r2SCAN+rVV10 predicts that the v_Pb⁰ defect (site 2 of 2) in orthorhombic CdPb₃SeTe₃ (Pmmm) (supercell of 32 atoms) (remark: doubtful: the moment doesn't fit the electron count, so bands are partly filled on this k-mesh) has a total spin moment per cell of 0.904 μB and a largest single-site spin moment (m_max) of 0.096 μB.
PBEsol predicts that cubic ordered FeCo₂Si₀.₇₅Ge₀.₂₅ (Pm-3m) has a total magnetic moment per atom of 1.30 Bohr magnetons per atom.
HSE06 gives trigonal CoRuSrO₆ (P312) (remark: doubtful) a calculated widest band gap in the vicinity of the Fermi level of 0.901 eV and a calculated energy gap between occupied and unoccupied states of 0.901 eV.
MACE-MPA-0 (machine-learned potential) gives tetragonal Au₂Sr₄O (I4/mmm) a VRH shear modulus G of 16.76 GPa, a VRH-averaged elastic modulus E of 43.34 GPa, a stiffness matrix element C11 of 61.94 GPa, a stiffness matrix element C12 of 21.37 GPa, a stiffness matrix element C13 of 25.51 GPa and a stiffness matrix element C33 of 46.33 GPa.
optB88-vdW gives the (11-20) surface of CaZnSbH (R-3m) (4.3 Å film) an IP of 4.75 eV.
PBEsol gives the Bi_Ge defect (site 2 of 3) in orthorhombic ordered NbWGe₁.₅Si₂.₅ (Pmm2) (1 in every 6 substituted) a density of states N(E) averaged over approximately EF ± 0.4 eV of 0.284 states/eV per atom.
LDA gives tetragonal ordered Zr₀.₅Ti₀.₅O₂ (100) (P-42₁m) (film thickness 4.7 Å) (remark: doubtful: it includes the strain energy of another functional's geometry) a surface energy of 1.15 J/m^2.
SevenNet-0 (machine-learned potential) predicts that a neutral Sn-on-Pt antisite in SnPtO4 (P2/m) (24-atom cell, from the pure elements) (remark: doubtful) has a formation energy of -3.84 eV.
LDA predicts that the (100) surface of LuCo2Ge2 (I4/mmm) (5.8 Å film) has a calculated bandgap of 0.00 eV.
r²SCAN predicts that the (10-10) surface of Fe2Co2PtNi (P-3m1) (10.5 Å film) has a vacuum work function of 4.23 eV.
PBEsol+DMFT gives monoclinic V₂MgCl₆ (C2/m) (remark: not the ground state) a largest persistent d-electron local moment in the paramagnet of 2.970 μB and a largest instantaneous d-electron local moment of 3.046 μB.
HSEsol gives CrB-type manganese monoboride (001) (film thickness 13.2 Å) a density of states N(E) averaged over approximately EF ± 0.2 eV of 0.223 states/eV per atom, a spin polarization P close to the Fermi level of -7.24 % and a largest single-site spin moment (m_max) of 3.462 μB.
r²SCAN gives tetragonal AgAuScY (110) (P4mm) (film thickness 7.3 Å) a density of states N(E) averaged over approximately EF ± 0.2 eV of 0.879 states/eV per atom.
HSE06 gives a thin film exposing the (11-20) face of CuSrBaGe (about 9 Å thick, orientation given in the ordered crystal's axes, with lithium in place of the outermost barium) (remark: doubtful) a total magnetic moment per atom of 0.07 Bohr magnetons per atom.
LDA gives HfV3N4 (Pm-3m) (remark: doubtful: it includes the strain energy of another functional's geometry) an E_form of -1.50 eV atom⁻¹.
MS-PBEl predicts that the v_Cu⁰ defect (site 3 of 3) in trigonal Al₆Cu₃Ru (P3m1) (supercell of 30 atoms) has a density of states N(E) averaged over approximately EF ± 0.4 eV of 0.249 states/eV per atom.